Calculated properties

- Al₃PAs₂ (Cc): PBEsol (remark: doubtful) electron effective mass 0.31 electron masses
- Ga2In3AlN6 (Amm2), on the lattice of Sc2In3AlN6: r2SCAN mean distance to the nearest neighbour 2.132 Å, mean distance from the Ga site to its 6 nearest neighbours 2.248 Å
- Ba2ZrTiO6 (P4mm), -2% biaxial strain in the (001) plane: PBE volume 14.1 Å³ per atom
- ScBN₂ (Cm): rev-vdW-DF2 electron effective mass 0.82 electron masses
- bismuth aluminum oxide (BiAlO₃) (R3m), (0001) plane strained biaxially by +1.2%: MACE-MPA-0 (machine-learned potential) volume 12.0 Å³ per atom
- ordered Pb₃Hg₀.₅Zn₀.₅Se₄ (P2/m), (001) plane strained biaxially by +2.4%: PBE (remark: doubtful) hole mass (harmonic mean over directions) 0.361 m_e
- zinc gallium aluminum oxide (ZnGaAlO₄) (Imma), (001) plane strained biaxially by -2.4%: SevenNet-l3i5 (machine-learned potential) volume 10.1 Å³ per atom
- sodium manganese ruthenium oxide (Na₂Mn₃RuO₈) (P6₃mc): PBE+U volume 11.8 Å³ per atom